According to r2SCAN+rVV10, C13H15NO3 (space group Cc) has an effective electron mass at 17° to the [101] direction of 21 m0, an effective electron mass at 13° to the [10−1] direction of 31 m0 and a me* along b of 34 m0. At the r2SCAN+rVV10 level, Ba2CrSe3 (space group Pnma, #62) shows a V/N of 30 Å³ per atom. According to r2SCAN+rVV10, Ge2SbS3 (space group P2_1/m, #11) has a DOS at the Fermi level of 0.21 per eV per atom. At the r2SCAN meta-GGA level, ZrTiInN (space group P-3m1, #164) shows an ε2 at 0.5 eV excluding the intraband (Drude) term of 43, an ε2 at 0.75 eV excluding the intraband (Drude) term of 37, an ε2 at 1 eV excluding the intraband (Drude) term of 30, an ε2 at 1.25 eV excluding the intraband (Drude) term of 30, an ε2 at 1.5 eV excluding the intraband (Drude) term of 29 and an ε2 at 2 eV excluding the intraband (Drude) term of 21. At the r2SCAN+rVV10 level, SbClF8 (space group P-1, #2) shows a per-atom electron population of the occupied F(2p) states of 5.5 and a band center ε_2p − E_VBM of occupied F states of -2.30 eV. At the r2SCAN+rVV10 level, BaZnOTe (space group P6_3mc, #186) shows a Bader volume averaged over Ba sites of 27.0 Å3, a Bader volume averaged over Zn sites of 15.3 Å3, a Bader volume averaged over O sites of 18.0 Å3 and a Bader volume averaged over Te sites of 41.3 Å3. At the r2SCAN meta-GGA level, FeNiIr (space group Imm2, #44) shows a nearest-neighbour bond length d(Fe–Ir) of 2.58 Å and a nearest-neighbour bond length d(Ni–Ir) of 2.58 Å. At the r2SCAN meta-GGA level, Ti2V4C3P3 (space group C2/c, #15) shows an ε2 at 0.5 eV excluding the intraband (Drude) term of 54, an ε2 at 0.75 eV excluding the intraband (Drude) term of 52, an ε2 at 1 eV excluding the intraband (Drude) term of 44, an ε2 at 1.25 eV excluding the intraband (Drude) term of 34, an ε2 at 1.5 eV excluding the intraband (Drude) term of 27 and an ε2 at 2 eV excluding the intraband (Drude) term of 19. At the r2SCAN meta-GGA level, BaGa2As2O7 (space group R32, #155) shows a Bader volume averaged over Ba sites of 26.2 Å3, a Bader volume averaged over Ga sites of 9.1 Å3, a Bader volume averaged over As sites of 20.8 Å3 and a Bader volume averaged over O sites of 17.1 Å3. According to r2SCAN meta-GGA, EuGe2 (space group Cmmm) has a ρ of 6.97 g cm⁻³. Measurements on EuGe2 (hexagonal, EuGe2 type, P-3m1) find a density of 6.67 g/cm³ (pycnometry). According to r2SCAN meta-GGA, Ba3Rh4Sn4 (space group I-43m, #217) has a DOS at the Fermi level of 0.51 per eV per atom. According to HSE06 hybrid DFT, Ag2ZrF6 (space group C2/c, #15) has a calculated band gap of 4.2 eV. According to r2SCAN shifted to the HSE06 gap, Bi12SnO20 (space group I23, #197) has a long-wavelength refractive index of 2.33, a high-frequency dielectric constant ε∞ of 5.42, a refractive index n (λ = 589 nm) of 2.43, an Abbe value of 18, an E_onset (direct absorption, α = 1/μm) of 3.98 eV and a calculated absorption onset relative to the band gap of 0.47 eV. According to r2SCAN+rVV10, La3SbAsO (space group P21/m) has a stiffness matrix element C44 of 27.1 GPa, a stiffness matrix element C55 of 25.1 GPa, a stiffness matrix element C66 of 57.1 GPa, a stiffness matrix element C15 of -0.5 GPa, a stiffness matrix element C25 of -4.3 GPa and a stiffness matrix element C35 of -2.7 GPa. At the r2SCAN meta-GGA level, HfNb2Pd5Pt4 (space group I4/mmm, #139) shows an abs. cross section per particle volume (small sphere in water, 400–700 nm) of 7.4 μm²/μm³ and an abs. cross section per particle volume (small sphere in water, 700–1350 nm) of 3.6 μm²/μm³. At the r2SCAN+U level, CuMnVO4 (space group Cmcm, #63) shows a total magnetic moment per atom of 0.0 μB/atom.